Simulation summary

Within DFT-PBEsol, SrBa2SeO6 (Fm-3m) is found to have a calculated smallest direct gap of 2.663 eV.

Within DFT-r2SCAN, W3Ti2 (R-3m) (biaxially strained by +1% in the (0001) plane) is found to have a DOS within ~0.2 eV of EF of 1.104 states/eV per atom, a strain-induced change in total energy of 3.166 meV per atom and an average in-plane stress (tensile positive) of 3.027 GPa.

Within DD-RSH-CAM, Ca3BrCl5 (Amm2) is found to have a calculated band gap of 7.89 eV.

Within DFT-PBEsol, ZrTaN (P4/nmm) is found to have a C33 of 272.3 GPa, a C44 of 44.78 GPa, a Poisson's ratio νH in the Hill approximation of 0.343, a longitudinal sound speed in the polycrystalline material of 5.267 km s⁻¹, a polycrystalline transverse sound velocity of 2.575 km s⁻¹ and an elastic Debye temperature θD of 353.4 K.

Within PBEsol+DMFT, 1T-PdSe2 is found to have a largest long-lived d-shell local moment in the paramagnetic state of 0.018 μB, a largest instantaneous d-electron local moment of 0.954 μB and a quasiparticle mass enhancement of 1.033.

GaCsAsH (P3m1) was studied in PBE0-1/3, where its atomic volume equals 24.5 Å³/atom.

NbZrAg (I4mm) was studied in PET-OMat-S (machine-learned potential), where its frequency of the lowest Γ-point optical mode (negative values denote imaginary frequencies) equals 98.37 cm^-1.

γ-Si3N4 ((111)-plane biaxial strain: +3%, cell clamped out of plane) was studied in DFT-r2SCAN, where its frequency of the lowest Γ-point optical mode (negative values denote imaginary frequencies) equals 294.5 cm^-1.

Cu2Na2SSe (Amm2) was studied in LDA+U, where its calculated smallest direct gap equals 1.367 eV.

HfNb3C2P2 (P3m1) was studied in DFT-r2SCAN, where its DOS within ~0.2 eV of EF equals 0.241 states/eV per atom.

Within HSE06+D3(BJ), InHf2N2 (P2/m) is found to have a DOS within ~0.4 eV of EF of 0.229 states/eV per atom and a maximum phonon frequency at Γ (simulation cell) of 666.6 cm^-1.

Within DFT-PBEsol, PbSnNi6 (Cmmm) is found to have an atomic volume of 12.8 Å³/atom.

PdNb2Si2 (Immm) (+1.5% [100] uniaxial strain) was studied in DFT-r2SCAN, where its longest Nb bond length in the first coordination shell equals 3.325 Å and its mean ε_trans equals -0.469 %.

TaNiAl (P-6m2) (on the lattice of TaNiGa) was studied in DFT-r2SCAN, where its mean nearest-neighbor separation equals 2.516 Å and its Al-site bond length averaged over the 3 nearest neighbours equals 2.383 Å.

Within r2SCAN+D3(BJ)-ATM, Sc4Ba3O9 (R-3) (remark: doubtful) is found to have a CBM effective mass of 2.01 m₀.

Within PET-MAD-S 1.6 (machine-learned potential), PtLa2CaN (P4/mmm) is found to have an atomic volume of 23.2 Å³/atom.